{"compound": "gallium(III) arsenide", "system": "Bi_{As}", "method": "DD-RSH-CAM", "remark": "this charge state isn't settled", "distance from the Bi atom to its nearest neighbour, Ga (charge +1) [Å]": 2.63, "displacement of the Bi atom from the lattice site (charge +1) [Å]": 0.02}